Calculated properties

Sr₂MnO₃F(100) slab (P4/nmm, no. 129), 5.7 Å film by r²SCAN+rVV10 (remark: not the ground state) → electron work function 2.64 eV
cubic Laves phase terbium dialuminide by r²SCAN+SOC → mean density of states in a window of roughly ±0.4 eV centred on E_F 0.620 states/eV per atom, largest single-site spin moment (m_max) 5.960 μB, highest atom-resolved orbital moment m_L in absolute value 0.400 μB
Ba₃LaSn₂O₉ (P3̄m1, no. 164), In-for-Sn substitution (In_Sn), 1 in 4 by DFT-HSE06 → ΔE_sub 2.96 eV
Ir₂RhSn₄ (P1, no. 1) by DFT (LDA) (remark: doubtful: it includes the strain energy of another functional's geometry) → formation energy referenced to the C2/m phases of Rh₃Sn₄ and Ir₃Sn₄ -0.991 meV per atom
Al2PSb (R3m), (11-20) surface, 8.2 Å film by DFT-r2SCAN → computed minimum vertical band gap 1.433 eV
LuAlH₆ (Fm3̄m, no. 225) by PBEsol+D3(BJ) → V/N 13.1 A^3/atom
Ba₃La₃As₂PSe₃ (Cm, no. 8) by DFT-HSE06 → Hill shear modulus 31.48 GPa, Young's modulus (Voigt–Reuss–Hill average) 78.45 GPa, formation energy referenced to the R3m phases of BaLaPSe and BaLaAsSe 0.692 meV per atom, Poisson's ratio (Hill) 0.246, longitudinal sound velocity v_l (polycrystalline) 4.200 km/s, transverse wave speed c_T in a polycrystalline solid 2.438 km/s
Ca₂Rh(101) slab (I4/mcm, no. 140), 6.9 Å film by DFT-r2SCAN → surface energy γ 0.76 J/m2
Ca₄LuB₃O₁₀ (Cm, no. 8), Al-for-B substitution (Al_B) (site 2 of 2), 1 in 6 by DFT-HSE06 → computed widest DOS gap near the Fermi level E_F 5.815 eV, computed E_LUMO − E_HOMO 5.815 eV
VMo, (001)-oriented film, about 12 Å thick ({100} on the underlying cubic axes), with Cr for the outermost Mo by PBEsol+SOC (remark: doubtful) → electron work function 3.85 eV
RhCo₃(0001) slab (P6₃/mmc, no. 194), 4.1 Å film by HSE03 → computed energy band gap 0.00 eV
YMgZn₁₁ (P1, no. 1), close pair by DFT-r2SCAN (remark: doubtful: the reference from which the result counts may be unsound) → pair interaction energy (negative = attractive) 0.089 eV
InSiS₃ (P3̄1m, no. 162), two-dimensional crystal, 1 layer by MS1 (remark: doubtful: it includes the strain energy of another functional's geometry) → ΔH_f -0.60 eV per atom
NpAsS (P4/nmm), (100) surface, 3.8 Å film by DFT (LDA) → surface energy γ 1.25 J/m2
YbMgGe (Pnma, no. 62) by DFT-PBEsol → V/N 21.8 A^3/atom
PtIn₅(100) slab (P2₁/m, no. 11), 4.2 Å film by DFT-r2SCAN → average distance from each atom to its closest neighbor 2.733 Å, slab thickness between the outermost nuclei 2.786 Å, shortest interatomic distance d_min 2.666 Å
KCrOsO₆ (P312, no. 149) by DFT-r2SCAN (remark: not the ground state) → largest single-site spin moment (m_max) 2.110 μB
RbCoBiCl₆(112̄0) slab (P312, no. 149), 10.0 Å film by DFT-PBEsol → E_vac − E_CBM 5.28 eV
Rh₇Ga (Fm3̄m, no. 225), neutral missing Ga atom (v_Ga), 32-atom cell, Ga-rich by DFT-r2SCAN → defect formation energy 3.19 eV
Co₂Pt₃Ni(0001) slab (P3̄m1, no. 164), 12.9 Å film by DFT-r2SCAN → electron work function 4.85 eV
LaZnC (C2/m, no. 12), Ga-for-Zn substitution (Ga_Zn), 1 in 8 by DFT-HSE06 → mean density of states in a window of roughly ±0.4 eV centred on E_F 0.523 states/eV per atom
CaHg₂ (P6/mmm, no. 191), neutral missing Hg atom (v_Hg), 36-atom cell, Hg-rich by r²SCAN+SOC (remark: doubtful: it includes the strain energy of another functional's geometry) → defect formation energy 1.37 eV
Pb₄CdS₅(001) slab (I4/m, no. 87), 8.8 Å film by HISS → computed minimum vertical band gap 2.112 eV
TiRu₅Si₄ (P4/mmm, no. 123) by DFT-r2SCAN → mean density of states in a window of roughly ±0.2 eV centred on E_F 0.216 states/eV per atom
osmium monosilicide (OsSi) (Pm3̄m, no. 221), neutral missing Si atom (v_Si), 32-atom cell, Si-rich by vdW-DF3-opt2 (remark: doubtful) → defect formation energy 1.75 eV
Ni₄ZnO₈ (R3̄m, no. 166), neutral missing O atom (v_O) (3-fold site), 26-atom cell by DFT-r2SCAN (remark: not the ground state) → average outward movement of the atoms coordinating the defect site 0.052 Å, max. displacement of host atoms 0.232 Å
MnSeF (P3m1, no. 156), two-dimensional crystal, 4 layers by rVV10 → cleavage energy 0.36 J/m2
Hf₃Ti₂Ge₃ (P6₃/mcm, no. 193), Pb-for-Ge substitution (Pb_Ge), 1 in 12 by DFT-PBEsol → ΔE_sub 2.16 eV
rock-salt chromium nitride by PBEsol+DMFT (remark: not the ground state) → largest long-lived d-shell local moment in the paramagnetic state 2.636 μB, largest instantaneous d-electron local moment 2.893 μB
CaMg₈Al₄ (C2/m, no. 12), neutral Mg on the Al site (Mg_Al), 26-atom cell by DFT-PBEsol → mean density of states in a window of roughly ±0.4 eV centred on E_F 0.404 states/eV per atom
6R-tantalum disulfide, Te-for-S substitution (Te_S) (site 1 of 4), 1 in 16 by PBEsol+D3(BJ) (remark: doubtful: the cells may differ in a second way, such as a distortion that only some of them made, so their differences needn't come from the stated change) → mean density of states in a window of roughly ±0.4 eV centred on E_F 0.483 states/eV per atom
NbRh₈(001) slab (I4/mmm, no. 139), 3.8 Å film by HSE12s → mean density of states in a window of roughly ±0.2 eV centred on E_F 1.141 states/eV per atom